crystal	space group	functional	result
Nb₂MoSe₆	C2/m, No. 12	r2SCAN+rVV10	niobium 4d density of states at the Fermi energy per eV per niobium atom 0.41; molybdenum 4d density of states at the Fermi energy per eV per molybdenum atom 0.58; selenium 4p density of states at the Fermi energy per eV per selenium atom 0.20
SrLaCuTe₃	Pnma, No. 62	r2SCAN+rVV10	electron DOS effective mass 0.70 m_0; conduction band effective density of states Nc at 300 K 1.5e+19 cm^-3; E_CB2 − E_CB1 0.23 eV; effective mass of holes 0.96 m_0; mdh* 1.2 m_0; effective density of states for holes at T = 300 K 3.1e+19 cm^-3
Rb₃NaPbO₄	P2₁/c, No. 14	r²SCAN	effective electron mass in the b direction 0.48 m_0; electron effective mass me* at 13° to [101̄] 0.50 m_0; electron effective mass me* at 12° to [101] 0.51 m_0
Ca₃Ni₂Ge₈	Cmmm, No. 65	r²SCAN	formation energy from the elements -0.40 eV atom⁻¹
InZrTe	P4/nmm, No. 129	r²SCAN	electric field gradient Vzz at In -12.3 ×10²¹ V/m²; ηQ(In) 0.00; magnitude of e²qQ/h at the In site 230 MHz; highest In NQR frequency 38.3 MHz; electric field gradient Vzz at Zr -3.21 ×10²¹ V/m²; ηQ(Zr) 0.00
Li2CeS3	C2/c	HSE	calculated energy band gap 2.05 eV
BaPtAs₂	Cmcm, No. 63	r²SCAN	electric field gradient Vzz at Ba -1.22 ×10²¹ V/m²; ηQ(Ba) 0.96; magnitude of e²qQ/h at the Ba site 6.96 MHz; highest Ba NQR frequency 3.98 MHz
Ba2YTaS6	Fm-3m	r2SCAN+rVV10	mean Bader effective charge QB of Ba 1.58 e; mean Bader effective charge QB of Y 1.99 e; mean Bader effective charge QB of Ta 2.31 e; mean Bader effective charge QB of S -1.24 e
ThMg3Rh4	R-3m	r²SCAN	CIE L* 80; colour parameter a* -2; yellowness (b*) -1; C* value in CIELAB color space 2
K₃TlNp₂Te₆	C2/m, No. 12	r2SCAN+rVV10	nearest-neighbour bond length d(Np–Te) 3.09 angstrom; nearest-neighbour bond length d(Tl–Te) 3.31 angstrom; nearest-neighbour bond length d(K–Te) 3.39 angstrom
Na2CdTiF8	Cmmm	r2SCAN + SOC	band gap Eg including spin-orbit coupling (r2SCAN) 3.96 eV
Fe(H₂PO₄)₃	R3̄c, No. 167	r2SCAN+U	net magnetization 0.00 μ_B/atom
LaAuZn₂	Amm2, No. 38	r²SCAN	unscreened plasma frequency 3.60 eV; rms electron group velocity at EF 4.43 ×10⁵ m/s; product of electrical resistivity ρ and carrier mean free path λ 18.2 ×10⁻¹⁶ Ω m²; minimum plasma frequency 3.28 eV; maximum plasma energy ħω_p 3.79 eV; figure of merit ρλ along the optimal transport axis 16.7 ×10⁻¹⁶ Ω m²
C₆H₁₀N₁₈O₂	P1̄, No. 2	HSE	calculated energy band gap 3.98 eV
RbCaAsO₄	Cmcm, No. 63	r²SCAN	volume 15.8 Å3/atom
FeAl₂TeO₈	Cmmm, No. 65	r2SCAN+U	conduction-band effective mass 4.30 m_0